Computed values

formula & system & theory & remark & result \\
\hline
pristine Ru(0001) & reaction Cu(hfac)2 → C10HCuF12O4* + H* (by C-H scission; Cu(hfac)2 = bis(hexafluoroacetylacetonato)copper) at a full inhibitor layer of (dimethylamino)trimethylsilane (bound by SiMe3(NMe2) → SiC5H14N* + ½ H2; 1.9 per nm²), in-plane cell area 1.57 nm², pressure of the gas 10 Pa & transition-state theory on rev-vdW-DF2//r²SCAN+rVV10 & not checked against measurements; an unconfirmed saddle; the adsorbed precursor is ionized, so this holds only at about one per cell; the inhibitors move aside, over an unknown barrier; with estimated vibrations & Arrhenius activation energy at 250 °C, relative to the adsorbed state 0.74 eV; lg(k/s⁻¹) for the reaction starting from the adsorbed state, 250 °C 3.4 \\
amorphous HfO2 with 6.7 OH per nm² & reaction [C3H3N2]H* + Hf(NMe2)4 → [C3H3N2]Hf(NMe2)3* + HNMe2 (Hf(NMe2)4 = tetrakis(dimethylamido)hafnium) at a full inhibitor layer of imidazole (bound by imidazole + OH* → C3H3N2* + H2O; 3.3 per nm²), less one molecule per cell,, 1.19 nm² cell, gas at 10 Pa & transition-state theory on ωB97M-V//r²SCAN+rVV10 & not checked against measurements; an unconfirmed saddle; one patch of a glass that a learned potential made; other bonds change too; with estimated vibrations & Arrhenius activation energy at 250 °C, relative to the adsorbed state 0.15 eV; lg(k/s⁻¹) for the reaction starting from the adsorbed state, 250 °C 9.3; common logarithm of the rate coefficient for the reverse process (per second) at 250 °C 5.9; log10 of the probability of reaction per gas-surface collision at 250 °C 0.0 \\
TiN (100), bare & reaction GaMe3 → C3H8Ga* + H* (by C-H scission, on the surface's metal atoms; GaMe3 = trimethylgallium) at a full inhibitor layer of aniline (bound by aniline → C6H6N* + ½ H2; 4.5 per nm²), in-plane cell area 1.78 nm², pressure of the gas 10 Pa & transition-state theory on optB88-vdW//r²SCAN+rVV10 & not checked against measurements; from a constrained structure, not a true saddle; with estimated vibrations & Arrhenius activation energy at 250 °C, relative to the adsorbed state 1.95 eV; lg(k/s⁻¹) for the reaction starting from the adsorbed state, 250 °C -8.8; log10 of the probability of reaction per gas-surface collision at 250 °C -20.8 \\
α-cristobalite SiO$_{2}$(101) slab terminated with chlorine at 4.9 atoms/nm² & reaction Cl* + Hf(MeCp)2Me(OMe) → OMe* + Hf(MeCp)2MeCl (Hf(MeCp)2Me(OMe) = methoxo(methyl)bis(methylcyclopentadienyl)hafnium), in-plane cell area 1.63 nm², pressure of the gas 10 Pa & transition-state theory on HSE06-D3(BJ)//r²SCAN+rVV10 & r2SCAN+rVV10 missed its lab check on sticking probabilities; a higher saddle may lie on the way; an unconfirmed saddle; from a constrained structure, not a true saddle & Arrhenius activation energy at 250 °C, relative to the adsorbed state 0.95 eV; lg(k/s⁻¹) for the reaction starting from the adsorbed state, 250 °C 1.0; common logarithm of the rate coefficient for the reverse process (per second) at 250 °C -3.3; log10 of the probability of reaction per gas-surface collision at 250 °C -11.1 \\